Simulation summary

Si(111), with one H on each top Si atom, after 5.2 exchanges per nm² of H for F, one impact of a neutral 50 eV Ar atom, incident along the normal, on a line that passes 1.28 Å from F 1.6 Å above the top and 1.25 Å from Si 0.1 Å below the top, slab at 0 K, at the moment of the greatest force on the projectile / r2SCAN (remark: not checked against measurements; one trajectory, not a mean) / E_pot relative to the resting slab plus the isolated projectile 24.83 eV
OH/NH-terminated β-Si3N4(0001) (6.0 and 6.0 nm⁻², respectively), one impact of a neutral 50 eV Ar atom, incident along the normal, on a line that passes 1.51 Å from H 1.1 Å above the top and 0.44 Å from H 0.5 Å above the top, slab at 0 K, at the moment of the greatest force on the projectile / RPBE on r2SCAN geometries (remark: not checked against measurements; one trajectory, not a mean) / E_pot relative to the resting slab plus the isolated projectile 15.83 eV